First-principles data

r2SCAN+U predicts that FeGeO₄Zn (P4₁22) has a pressure coefficient of the band gap dE_g/dP of 31.1 meV/GPa, a calculated dE_g/d ln V of -5.61 eV, a calculated direct band gap deformation potential ∂E_g,dir/∂ln V of -5.61 eV, a d(log moment)/d(log volume) of 0.08 and a bulk modulus of elasticity of 180 GPa.

DFT-r2SCAN predicts that Pd₂SbTi (P4/mmm) has a Pd 4d electron count per atom (filled states) of 9.3, a centroid of the occupied Pd 4d PDOS (E_F = 0) of -3.33 eV, a Ti 3d electron count per atom (filled states) of 2.8, a centroid of the occupied Ti 3d PDOS (E_F = 0) of -2.07 eV, a Sb 5s electron count per atom (filled states) of 1.6 and a centroid of the occupied Sb 5s PDOS (E_F = 0) of -10.18 eV.

DFT-r2SCAN gives La2NiPt3Si4 (P-4m2) a bulk modulus B_0 of 147 GPa.

r2SCAN+rVV10 predicts that ordered Rb₀.₅Li₀.₅PbCl₃ (R3) has an average QTAIM charge of Rb of 0.86 e, an average QTAIM charge of Li of 0.92 e, an average QTAIM charge of Pb of 1.33 e and an average QTAIM charge of Cl of -0.74 e.

DFT-r2SCAN predicts that Pd₁₄PtRh (Amm2) has a cell volume per atom of 15 A^3/atom.

r2SCAN+U shifted to the HSE06 gap predicts that TbCr3(BO3)4 (R32) (remark: 4f levels left out) has a direct optical absorption onset E_onset at 1 μm⁻¹ of 5.02 eV, a calculated excess of the optical onset over the energy gap of 0.20 eV, a direct optical absorption onset E_onset at 10 μm⁻¹ of 5.40 eV, a 589 nm absorption coefficient due to k-conserving transitions of 0.00 per μm and an ideal solar conversion efficiency of a 0.5 micron thick PV cell without phonon-assisted absorption of 0.0 %.

DFT-r2SCAN gives Au₆Cu₅Sc (Cmmm) an unscreened plasma frequency of 5.67 eV, a root-mean-square Fermi velocity of 6.96 ×10⁵ m/s, a bulk resistivity × electron mean free path of 11.4 ×10⁻¹⁶ Ω m², a lowest free-carrier plasma energy of 5.29 eV, an ω_p,max of 5.87 eV and a figure of merit ρλ along the optimal transport axis of 10.9 ×10⁻¹⁶ Ω m².

r2SCAN+rVV10 predicts that Cu₂LaSb₂Sr (P-3m1) has a product of resistivity and electron mean free path along the least favourable axis of 153 ×10⁻¹⁶ Ω m².

DFT-r2SCAN gives Ag₅F₁₂Mg₃ (P-62m) a J_s of 0.044 T and a degree of spin polarisation at the Fermi energy of -71 %.

DFT-r2SCAN gives PdRh₂Sc₆ (Fmmm) an unscreened plasma frequency of 3.53 eV, a root-mean-square Fermi velocity of 4.23 ×10⁵ m/s, a bulk resistivity × electron mean free path of 18.6 ×10⁻¹⁶ Ω m², a lowest free-carrier plasma energy of 2.73 eV, an ω_p,max of 3.93 eV and a figure of merit ρλ along the optimal transport axis of 16.1 ×10⁻¹⁶ Ω m².

DFT-HSE06 gives C₁₂H₁₆MoO₇P (P-1) a calculated smallest direct band-gap energy E_g,dir of 3.18 eV and a calculated energy gap including spin-orbit interaction of 3.17 eV.

r2SCAN+rVV10 predicts that Bi₁₂LaPt₄ (Im-3) has a real dielectric function ε_1(633 nm) of -6.4 and an imaginary part of the dielectric function at 633 nm of 24.